According to r²SCAN+rVV10, the etch step (*Ge)2(*GeH)Ge(OH) + H2O(g) → (*Ge)2Ge(OH)2 + *GeH2 (H2O breaking the Ge-Ge dimer bond) on OH/H-terminated Ge(100)-(2×1) (one of each per dimer, all OH on one side of the row) (Ge with initial-state bonds to O at 1.80 Å and to Ge at 2.44, 2.45 and 2.51 Å, 2.51 Å bond cleaving, in a 1.28 nm² cell) has a zero-point correction to the activation barrier (from the adsorbed state) of -0.03 eV, a zero-point correction to the transition-state energy (relative to the separated reactants) of 0.07 eV, a zero-point correction to the adsorption energy before reaction of 0.1 eV and a zero-point correction to the reaction energy (from the separated reactants to the product) of 0.00 eV.

According to r²SCAN+rVV10, the reaction Si-O-H* + GaMe3 → Si-O-GaMe2* + CH4 (next cycle's ligand exchange; following O-H* + SiCl4 → O-SiCl3* + HCl and then O-SiCl3* + H2O → O-SiCl2(OH)* + HCl and then O-SiCl2(OH)* + H2O → O-SiCl(OH)2* + HCl and then O-SiCl(OH)2* + H2O → O-Si(OH)3* + HCl; the grafted Si is bonded to one O of the surface) on SiO2(101) (α-cristobalite, 4.9 single silanols/nm²) (slab area 1.63 nm² per cell) has a zero-point correction to the activation barrier (from the adsorbed state) of -0.12 eV, a zero-point correction to the transition-state energy (relative to the separated reactants) of -0.05 eV, a zero-point correction to the adsorption energy before reaction of 0.06 eV and a zero-point correction to the reaction energy (from the separated reactants to the separated products) of 0.04 eV.

At the r²SCAN+rVV10 level, the reaction O-H* + O-Si(OH)3* → (O)2Si(OH)2* + H2O (condensation; following O-H* + SiCl4 → O-SiCl3* + HCl and then O-SiCl3* + H2O → O-SiCl2(OH)* + HCl and then O-SiCl2(OH)* + H2O → O-SiCl(OH)2* + HCl and then O-SiCl(OH)2* + H2O → O-Si(OH)3* + HCl; the grafted Si is bonded to one O of the surface) on α-Al2O3(0001) bearing 15.3 bridging OH per nm² (hydroxylated) (slab area 1.37 nm² per cell) shows a zero-point correction to the activation barrier of -0.13 eV and a zero-point correction to the reaction energy (to the separated products) of -0.17 eV.